Computed values

(001) IrPtGe<sub>2</sub> surface (space group P2<sub>1</sub>/m), 18.6 Å thick / PBEsol / N(E) within ~0.2 eV of E<sub>F</sub>: 0.306 states/eV per atom
(101) Ru<sub>2</sub>ZnO<sub>6</sub> surface (space group P4<sub>2</sub>/mnm), 8.1 Å thick / TM / N(E) within ~0.2 eV of E<sub>F</sub>: 0.525 states/eV per atom
Ta<sub>5</sub>Sn, (010)-cut slab, film thickness ~14 Å, {110}-oriented with respect to the parent cubic axes, W in place of the outermost Ta / r2SCAN / N(E) within ~0.2 eV of E<sub>F</sub>: 0.716 states/eV per atom
Ag<sub>2</sub>RhBr<sub>6</sub> (space group P-31m), ultrathin sheet, number of layers: 2 / r2SCAN+rVV10 / N(E) within ~0.2 eV of E<sub>F</sub>: 1.016 states/eV per atom
(001) TaRh<sub>2</sub> surface (space group I4<sub>1</sub>/amd), 12.0 Å thick / EV93 / N(E) within ~0.2 eV of E<sub>F</sub>: 0.561 states/eV per atom
RuRh2Pd (space group R-3m), (11-20) surface, 6.7 Å film / r2SCAN (remark: doubtful) / N(E) within ~0.2 eV of E<sub>F</sub>: 1.404 states/eV per atom
Hf<sub>2</sub>O (space group Pnnm) / LDA (VWN) / N(E) within ~0.2 eV of E<sub>F</sub>: 0.327 states/eV per atom
ZrCuAl (space group P-62m), (10-10) surface, 5.7 Å film / PBEsol / N(E) within ~0.2 eV of E<sub>F</sub>: 1.104 states/eV per atom
(001) Zr<sub>2</sub>In surface (space group C2/m), 6.9 Å thick / r2SCAN+rVV10 / N(E) within ~0.2 eV of E<sub>F</sub>: 0.865 states/eV per atom
(001) V<sub>2</sub>MoO<sub>6</sub> surface (space group P4<sub>2</sub>/mnm), 8.2 Å thick / r2SCAN / N(E) within ~0.2 eV of E<sub>F</sub>: 0.540 states/eV per atom
PtAg<sub>8</sub> (space group I4/mmm) / HSE06 / N(E) within ~0.2 eV of E<sub>F</sub>: 0.211 states/eV per atom
hafnium digermanide, (100)-cut slab, thickness of about 8 Å, with substitution of the outermost Ge by Sn / r2SCAN / N(E) within ~0.2 eV of E<sub>F</sub>: 0.557 states/eV per atom
(100) SrFeRhAs<sub>2</sub> surface (space group I-4m2), 6.0 Å thick / PBEsol / N(E) within ~0.2 eV of E<sub>F</sub>: 0.711 states/eV per atom / degree of spin polarisation around E<sub>F</sub>: -29.38 % / largest local magnetic moment (spin contribution): 1.973 μB
(100) YPd<sub>3</sub>Au<sub>4</sub> surface (space group Immm), 4.0 Å thick / HSE06 / N(E) within ~0.2 eV of E<sub>F</sub>: 0.317 states/eV per atom
RhPtCu2 (space group R3m), (11-20) surface, 5.3 Å film / HSE06 / N(E) within ~0.2 eV of E<sub>F</sub>: 0.500 states/eV per atom
Ca<sub>2</sub>PtAu (space group P4/mmm) / OFR2 (remark: doubtful) / N(E) within ~0.2 eV of E<sub>F</sub>: 0.409 states/eV per atom
LaAuCu<sub>2</sub> (space group R3m) / r2SCAN+rVV10 / N(E) within ~0.2 eV of E<sub>F</sub>: 0.604 states/eV per atom / average v<sub>F</sub>: 4.632 10⁵ m/s
iridium monoboride, (100)-cut slab, ~8 Å thick / r2SCAN (remark: doubtful) / N(E) within ~0.2 eV of E<sub>F</sub>: 0.454 states/eV per atom
Zr<sub>4</sub>NiZn<sub>3</sub> (space group P4/mmm) / LDA / N(E) within ~0.2 eV of E<sub>F</sub>: 0.865 states/eV per atom
W<sub>3</sub>Cr<sub>2</sub> (space group P4/mmm) / r2SCAN / N(E) within ~0.2 eV of E<sub>F</sub>: 0.497 states/eV per atom
(11-20) NbMoRuC surface (space group P-6m2), 4.5 Å thick / HSE06 / N(E) within ~0.2 eV of E<sub>F</sub>: 0.550 states/eV per atom
(001) MoCo<sub>2</sub> surface (space group Cmcm), 8.2 Å thick / HSE06 / N(E) within ~0.2 eV of E<sub>F</sub>: 0.452 states/eV per atom / degree of spin polarisation around E<sub>F</sub>: 3.70 % / largest local magnetic moment (spin contribution): 1.998 μB
(10-10) AuNiBi<sub>2</sub> surface (space group P-3m1), 3.8 Å thick / HSEsol+SOC / N(E) within ~0.2 eV of E<sub>F</sub>: 0.181 states/eV per atom
(100) FePt<sub>2</sub>Ni<sub>8</sub> surface (space group C2/m), 12.3 Å thick / PBEsol / N(E) within ~0.2 eV of E<sub>F</sub>: 1.161 states/eV per atom / degree of spin polarisation around E<sub>F</sub>: -63.24 % / largest local magnetic moment (spin contribution): 2.825 μB